First-principles data

optB88-vdW predicts that W2RuPt [Pmmm] has an E_form of -0.13 eV per atom. SCAN+rVV10 gives KICl2 [P63/mmc] a hole effective mass m_h* harmonically averaged over directions of 2.029 m0.